First-principles data

| crystal | space group | theory | heat of formation [eV/atom] |
|---|---|---|---|
| ScCu$_{2}$Al$_{3}$ | No. 191 | DFT-r2SCAN | -0.4 |
| DyPd2Ge2 | I4/mmm, No. 139 | DFT-r2SCAN | -0.8 |
| NbWSe4 | P-6m2 | r²SCAN+rVV10 | -0.8 |
| Rb2TlUTe4 | P2/m | r²SCAN+rVV10 | -0.9 |
| Y$_{4}$SnSb$_{3}$ | No. 221 | r²SCAN+rVV10 | -1.2 |
| C$_{10}$H$_{11}$Cl$_{2}$NO$_{2}$ | No. 7 | r²SCAN+rVV10 | -0.1 |
| Rb$_{3}$Ag$_{2}$PuCl$_{9}$ | No. 12 | r²SCAN+rVV10 | -1.8 |
| Hg$_{3}$MnTe$_{4}$ | No. 215 | r²SCAN+rVV10 | -0.2 |
| Ca$_{3}$Pt$_{8}$Sb | No. 160 | DFT-r2SCAN | -0.8 |
| K$_{2}$CdPH | No. 11 | DFT-r2SCAN | -0.4 |
| Hf$_{3}$Cu$_{2}$Al$_{4}$ | No. 12 | DFT-r2SCAN | -0.4 |
| ScGa$_{2}$Al$_{3}$ | No. 15 | DFT-r2SCAN | -0.3 |